Simulation summary

We ran rev-vdW-DF2 on SiCl4 adsorbed on Ni/Si-terminated NiSi(111) precovered with 1.3 iPr-amd per nm² (1.54 nm² cell, iPr-amd: N,N'-diisopropylacetamidinate) and found that its net Bader charge on the adsorbate is -0.04 e, its work function change on adsorption is 0.15 eV and its highest harmonic wavenumber of the adsorbate is 594 cm-1.

We ran LAK ΔSCF on r²SCAN geometries on a Zr atom (bonded to 1 H at 2.05 Å and 6 O at 2.13 to 2.40 Å; bonded to the added H; 2.5 Å into the orthorhombic Hf0.5Zr0.5O2 from the electrode's outer plane that the polarization points towards) at interstitial H (1.8 Å into the orthorhombic Hf0.5Zr0.5O2 from the electrode's outer plane that the polarization points towards) in a stack of TiN(111)/orthorhombic Hf0.5Zr0.5O2/TiN(111) stack (remark: atoms' shifts narrowly missed their lab check; one small model of the interface; the stack's own moments are left out; a final state screened by an electron from the metal, up to 1 eV under the poorly screened one; the oxide's binding energies are probably too high) and found that its difference of the Zr 3d binding energy from that of gaseous ZrF4 (the solid's counted from the Fermi level, and the gas's from the vacuum level) is -10.04 eV.